Ba2 O6 Te1 Zn1 [Fm-3m] / r2SCAN+rVV10 / density: 7.00 g/cm³ / energy above competing phases: -59 meV/atom / cohesive energy: 4.87 eV/atom
TmV17B36 [P6/mmm] / GGA-PBEsol / density: 5.58 g/cm³ / energy above competing phases: 21 meV/atom / states at Fermi level: 0.37 per eV per atom
B12 Hg2 Ta3 Ti4 [P-3m1] / r²SCAN / density: 9.71 g/cm³ / energy above competing phases: 92 meV/atom / cohesive energy: 6.44 eV/atom / states at Fermi level: 0.26 per eV per atom
α-ScO(OH) [Pnma] / r2SCAN+rVV10 / density: 3.31 g/cm³ / energy above competing phases: -8 meV/atom / cohesive energy: 5.93 eV/atom; vs measured: ScO(OH) (orthorhombic, Cmcm): density = 3020 kg/m³, or 3.02 g/cm³
Ba1 Pt1 Ra1 [R3m] / r2SCAN+rVV10 / density: 6.76 g/cm³ / energy above competing phases: -1 meV/atom / cohesive energy: 3.97 eV/atom / states at Fermi level: 0.41 per eV per atom
Mg3Si6As8 [R-3m] / LAK / density: 3.37 g/cm³ / energy above competing phases: 105 meV/atom
Cu1 Fe1 O8 Sr4 [Cmmm] / r²SCAN / density: 5.48 g/cm³ / cohesive energy: 5.04 eV/atom / states at Fermi level: 0.084 per eV per atom
Al1 Ca1 Cu1 Li1 [F-43m] / GGA-PBEsol / density: 3.24 g/cm³ / energy above competing phases: 72 meV/atom / states at Fermi level: 0.62 per eV per atom
ZnZr2N3 [R3m] / r²SCAN / density: 6.55 g/cm³ / energy above competing phases: 75 meV/atom / cohesive energy: 5.88 eV/atom / states at Fermi level: 0.22 per eV per atom
ordered Ba2AgAsSe0.5S0.5 [P-3m1] / r2SCAN+rVV10 / density: 5.66 g/cm³ / energy above competing phases: 4 meV/atom / cohesive energy: 4.25 eV/atom
ordered Cd0.25Zn0.75SnN2 [P-4] / r2SCAN+rVV10 / density: 6.70 g/cm³ / energy above competing phases: 40 meV/atom / cohesive energy: 3.74 eV/atom
Bi8 Rh5 [P-1] / r2SCAN+rVV10 / density: 11.87 g/cm³ / energy above competing phases: 39 meV/atom / cohesive energy: 3.99 eV/atom / states at Fermi level: 0.48 per eV per atom